aqueous-phase deprotonation step [Co(C3H2O4)(H2O)4] → [Co(C3H2O4)(OH)(H2O)3]⁻ + H⁺, ligand, in any protonation state: malonate
functional: PBE0-D3(BJ)/SMD//B3LYP-D4 with no outer waters and a literature proton hydration energy
remark: the same calculation in ωB97M-V/SMD missed its lab check; the method's mean absolute error on like measurements is 4.1 log units
dissociation constant (pKa, 25 °C): 13.9

hydroxylated (-111) face of monoclinic-phase HfO2 bearing 2.3 terminal and 2.3 bridging OH groups per square nanometer, C atom (in C10H24MoN3; bonded to N and 3 C; C-N 1.49 Å, C-C 1.53 to 1.54 Å) of the adsorbed product of the step O-H* + Mo(NtBu)2(NMe2)2 → O-Mo(NtBu)2(NMe2)* + HNMe2, surface coverage 0.76 nm⁻²
functional: r2SCAN ΔSCF on r2SCAN+rVV10 geometries
remark: its lab check passed, but had no case like this; the product may have lower forms
binding energy Eb of the carbon 1s level with respect to the vacuum level of the surface without adsorbates (calibrated to one measured line): 290.65 eV

reaction RuOF4(g) + 1/3 (CH3)3CNH2(g) → Ru(s) + 2/3 CF2O(g) + 1/3 HCN(g) + 1/3 CO(g) + 1/3 H2(g) + 8/3 HF(g)
functional: r2SCAN+rVV10//rev-vdW-DF2
remark: this method missed its lab check, putting depositions too far uphill
reaction energy from total electronic energies: -1.63 eV
Gibbs reaction energy at 200 °C, all gases at 1 bar each: -3.83 eV
Gibbs reaction energy at 300 °C, all gases at 1 bar each: -4.25 eV
Gibbs reaction energy at 400 °C, all gases at 1 bar each: -4.66 eV

pristine (001) facet of monoclinic-phase WO3, ordered monolayer of the sulfonic acid C6H6O3S (R-SO3H → RSO3* + H*, R = phenyl, H* on a surface anion), 2-molecule cell, 3.69 molecules/nm²
functional: rev-vdW-DF2
remark: this kind of calculation missed its lab check; such tilts were far too large; protons moved, so the layer isn't quite the equation's product
average tail tilt angle from the surface normal: 28.5 degrees